Ca$_3$PF$_3$ [P2$_1$/m]
functional: r2SCAN meta-GGA
density: 2.396 g/cm³
average nearest-neighbor distance ⟨d$_{NN}$⟩: 2.300 Å
lattice parameter a: 7.316 Å
cell parameter along the b axis: 4.179 Å
unit-cell edge length c: 9.638 Å
conventional unit-cell parameter β: 101.6 deg

Al2Ga2SbAs3 [Pmm2]
functional: HSE06 hybrid DFT
density: 4.590 g/cm³
average nearest-neighbor distance ⟨d$_{NN}$⟩: 2.495 Å
lattice parameter a: 4.104 Å
cell parameter along the b axis: 4.104 Å
unit-cell edge length c: 11.60 Å
average of the 4 shortest interatomic distances from the Sb site: 2.611 Å

Mn-Co-Ru-Sn compound MnCoRuSn [Pmmm]
functional: r2SCAN meta-GGA
density: 9.602 g/cm³
average nearest-neighbor distance ⟨d$_{NN}$⟩: 2.656 Å
mean Co–neighbor distance (14 nearest neighbors): 2.833 Å
mean Ru–neighbor distance (14 nearest neighbors): 2.833 Å

H3K2Rb [Immm]
functional: r2SCAN meta-GGA
density: 1.827 g/cm³
average nearest-neighbor distance ⟨d$_{NN}$⟩: 2.727 Å
lattice parameter a: 4.004 Å
cell parameter along the b axis: 5.410 Å
unit-cell edge length c: 13.99 Å
average of the 5 shortest interatomic distances from the K site: 2.703 Å

WRuCu2 [Amm2]
functional: r2SCAN meta-GGA
density: 12.99 g/cm³
average nearest-neighbor distance ⟨d$_{NN}$⟩: 2.541 Å
lattice parameter a: 4.284 Å
cell parameter along the b axis: 5.444 Å
unit-cell edge length c: 9.034 Å
average of the 12 shortest interatomic distances from the Cu site: 2.651 Å

BaPtAuIn [R3m]
functional: r2SCAN meta-GGA
density: 10.01 g/cm³
average nearest-neighbor distance ⟨d$_{NN}$⟩: 2.901 Å
lattice parameter a: 4.707 Å
unit-cell edge length c: 16.71 Å
average of the 14 shortest interatomic distances from the Ba site: 3.653 Å

Hf-Ti-Zn compound HfTiZn [P4/nmm]
functional: r2SCAN meta-GGA
density: 9.078 g/cm³
average nearest-neighbor distance ⟨d$_{NN}$⟩: 2.791 Å
lattice parameter a: 3.152 Å
unit-cell edge length c: 10.74 Å
average of the 13 shortest interatomic distances from the Zn site: 2.960 Å

lithium copper nitride (LiCu$_2$N$_2$) [I4/mmm]
functional: r2SCAN meta-GGA
density: 5.730 g/cm³
average nearest-neighbor distance ⟨d$_{NN}$⟩: 1.921 Å
lattice parameter a: 3.417 Å
unit-cell edge length c: 8.046 Å
average of the 5 shortest interatomic distances from the N site: 2.003 Å

ordered Hf$_{0.5}$Ti$_{0.5}$Ta$_2$ [F$\bar{4}$3m]
functional: r2SCAN meta-GGA
density: 13.60 g/cm³
average nearest-neighbor distance ⟨d$_{NN}$⟩: 2.892 Å
lattice parameter a: 7.742 Å
average of the 16 shortest interatomic distances from the Ti site: 3.246 Å

Mg-Y-Al compound Mg$_2$Y$_3$Al [P$\bar{3}$m1]
functional: r2SCAN meta-GGA
density: 3.644 g/cm³
average nearest-neighbor distance ⟨d$_{NN}$⟩: 3.208 Å
lattice parameter a: 5.276 Å
unit-cell edge length c: 6.471 Å
average of the 8 shortest interatomic distances from the Al site: 3.218 Å

Pt-In-Sn compound Pt$_2$In$_2$Sn [P$\bar{3}$m1]
functional: r2SCAN meta-GGA
density: 11.97 g/cm³
average nearest-neighbor distance ⟨d$_{NN}$⟩: 2.734 Å
lattice parameter a: 4.558 Å
unit-cell edge length c: 5.695 Å
average of the 11 shortest interatomic distances from the Pt site: 2.952 Å

Co2Sn2Ge [P-3m1]
functional: r2SCAN meta-GGA
density: 8.802 g/cm³
average nearest-neighbor distance ⟨d$_{NN}$⟩: 2.567 Å
lattice parameter a: 4.161 Å
unit-cell edge length c: 5.385 Å
average of the 11 shortest interatomic distances from the Sn site: 2.833 Å

TiNaKRbOF$_5$ [Imm2]
functional: r2SCAN meta-GGA
density: 3.447 g/cm³
average nearest-neighbor distance ⟨d$_{NN}$⟩: 2.132 Å
lattice parameter a: 5.911 Å
cell parameter along the b axis: 5.927 Å
unit-cell edge length c: 8.425 Å
mean K–neighbor distance (12 nearest neighbors): 2.973 Å

barium zinc germanide (Ba$_2$ZnGe) [Fm$\bar{3}$m]
functional: r2SCAN meta-GGA
density: 5.168 g/cm³
average nearest-neighbor distance ⟨d$_{NN}$⟩: 3.505 Å
lattice parameter a: 8.095 Å
average of the 8 shortest interatomic distances from the Ge site: 3.505 Å

Au-Ni compound AuNi$_3$ [Pm$\bar{3}$m]
functional: r2SCAN meta-GGA
density: 12.59 g/cm³
average nearest-neighbor distance ⟨d$_{NN}$⟩: 2.591 Å
lattice parameter a: 3.664 Å
average of the 12 shortest interatomic distances from the Ni site: 2.591 Å

Ag-Cu-In compound Ag$_2$Cu$_3$In [P$\bar{6}$2m]
functional: r2SCAN meta-GGA
density: 9.523 g/cm³
average nearest-neighbor distance ⟨d$_{NN}$⟩: 2.743 Å
lattice parameter a: 4.868 Å
unit-cell edge length c: 4.428 Å
average of the 12 shortest interatomic distances from the Ag site: 2.776 Å

Mg$_3$Te$_2$S [Cc]
functional: r2SCAN meta-GGA
density: 3.369 g/cm³
average nearest-neighbor distance ⟨d$_{NN}$⟩: 2.578 Å
lattice parameter a: 7.576 Å
cell parameter along the b axis: 13.15 Å
unit-cell edge length c: 7.542 Å
conventional unit-cell parameter β: 109.1 deg

KNaS2O5 [P21/m]
functional: DFT (PBEsol)
density: 2.098 g/cm³
average nearest-neighbor distance ⟨d$_{NN}$⟩: 1.709 Å
lattice parameter a: 6.274 Å
cell parameter along the b axis: 5.960 Å
conventional unit-cell parameter β: 104.5 deg
mean K–neighbor distance (7 nearest neighbors): 2.834 Å

TiVGe [Pmm2]
functional: r2SCAN meta-GGA
density: 6.334 g/cm³
average nearest-neighbor distance ⟨d$_{NN}$⟩: 2.552 Å
lattice parameter a: 3.532 Å
cell parameter along the b axis: 3.603 Å
unit-cell edge length c: 7.064 Å
mean first-shell distance ⟨R⟩ for the V site: 2.582 Å

Sn$_4$Cs$_4$Br$_5$Cl$_7$ [Pm]
functional: r2SCAN meta-GGA
density: 3.954 g/cm³
average nearest-neighbor distance ⟨d$_{NN}$⟩: 2.902 Å
lattice parameter a: 9.329 Å
cell parameter along the b axis: 4.385 Å
unit-cell edge length c: 16.98 Å
conventional unit-cell parameter β: 90.04 deg

potassium yttrium telluride (KYTe$_2$) [P$\bar{3}$m1]
functional: r2SCAN meta-GGA
density: 4.399 g/cm³
average nearest-neighbor distance ⟨d$_{NN}$⟩: 3.222 Å
lattice parameter a: 4.463 Å
unit-cell edge length c: 8.388 Å
average of the 6 shortest interatomic distances from the K site: 3.556 Å

Bi$_3$AsO$_4$F$_4$ [P1]
functional: r2SCAN+D3(BJ)
density: 6.909 g/cm³
average nearest-neighbor distance ⟨d$_{NN}$⟩: 2.021 Å
cell parameter along the b axis: 6.303 Å
unit-cell edge length c: 6.411 Å
average of the 3 shortest interatomic distances from the Bi site: 2.161 Å

In4P2AsSb [P3m1]
functional: r2SCAN meta-GGA
density: 5.195 g/cm³
average nearest-neighbor distance ⟨d$_{NN}$⟩: 2.610 Å
lattice parameter a: 4.314 Å
unit-cell edge length c: 14.23 Å
average of the 4 shortest interatomic distances from the In site: 2.654 Å

ordered Sn$_{0.5}$Si$_{2.5}$Pb [Cm]
functional: r2SCAN meta-GGA
density: 5.319 g/cm³
average nearest-neighbor distance ⟨d$_{NN}$⟩: 2.465 Å
lattice parameter a: 13.96 Å
cell parameter along the b axis: 4.189 Å
unit-cell edge length c: 7.289 Å
conventional unit-cell parameter β: 99.34 deg